Computed values

r2SCAN meta-GGA predicts that a substitutional Ge impurity at the Ti site in cubic Laves phase TiCo2 (12.5% Ge) has a lattice constant a of 6.676 Å, a ⟨d⟩ from the doped site to its 16 NNs of 2.792 Å and a volume change per atom of 4.513 %.
DFT-LDA predicts that a (110) surface slab of Ti6C5 (about 9 Å thick, with Hf for the outermost Ti) has a calculated electronic band gap of 0.00 eV.
r2SCAN+rVV10 gives a substitutional Mg impurity at the Ti site in TiNbGe (P4/nmm) (1 in 8) (remark: doubtful: it includes the strain energy of another functional's geometry) a substitutional energy of 1.73 eV.
r2SCAN+D3(BJ)-ATM predicts that a substitutional W impurity at the Pd site in MoSi2-type Ti2Pd (1 in 9) has an electronic density of states near the Fermi level (within about 0.4 eV) of 0.737 states/eV per atom.
r2SCAN meta-GGA gives BaPd2Sn2 (P4/nmm) a ΔHf of -0.75 eV/atom.
PET-MAD-S 1.6+D3(BJ) (machine-learned potential) gives a (100) slab of Fr2SnI4 (I4/mmm) (9.2 Å film) a surface energy per unit area of 0.20 J/m2.
optB88-vdW gives Fe substituting for Mg in MgSc3S (Pm-3m) (1 in 8) a DOS spin polarization near EF of -2.75 %, a total magnetic moment per cell of 1.236 μ_B and a maximum atom-resolved spin moment of 1.969 μ_B.
DFT-LDA predicts that neutral interstitial H in In5GaTeSe5 (P3m1) (36-atom cell, from the pure elements) (remark: doubtful: it includes the strain energy of another functional's geometry) has a defect formation energy of 1.31 eV.
DFT-LDA predicts that V2Al2B (Amm2) (remark: doubtful: it includes the strain energy of another functional's geometry) has a ΔHf of -0.08 eV/atom.
HSE06 hybrid DFT gives a substitutional Br impurity at the Te site (5-fold site) in Sc3Te4 (Cmmm) (1 in 16) (remark: doubtful: it includes the strain energy of another functional's geometry) a substitutional energy of 0.50 eV.
DFT (PBEsol) gives a (10-10) slab of PdNi2 (P-3m1) (4.5 Å film) an electronic density of states near the Fermi level (within about 0.2 eV) of 1.832 states/eV per atom, a DOS spin polarization near EF of -68.05 % and a maximum atom-resolved spin moment of 0.828 μ_B.
r2SCAN meta-GGA gives a substitutional C impurity at the O site in La3BiO (R-3m) (1 in 7) an electronic density of states near the Fermi level (within about 0.4 eV) of 0.966 states/eV per atom.
HSE06@PBE predicts that InAl5Sb6 (Pm) has a calculated electronic band gap of 1.59 eV.
DD-r2SCANH gives a neutral vacancy on the O sublattice (site 1 of 3) in lanthanum dititanate (C2/m) (33-atom cell) a calculated gap between the highest occupied and lowest unoccupied levels of 3.657 eV.
DD-RSH-CAM gives a neutral Cd antisite on the Mg site in Mg2Cd3ZnTe6 (P-4m2) (24-atom cell) a calculated maximum bandgap in the neighbourhood of the Fermi energy of 2.360 eV and a calculated gap between the highest occupied and lowest unoccupied levels of 2.360 eV.
DFT (PBEsol) gives the (010) surface of RaAg2SnS4 (I222) (3.6 Å film) an EA of 3.76 eV.